Calculated properties

Crystal, Symmetry, Method, Worst-axis resistivity scaling figure of merit ρ0 × λ [×10⁻¹⁶ Ω m²]
Ca2Ir4SnGe3, P-4m2, r2SCAN, 50.6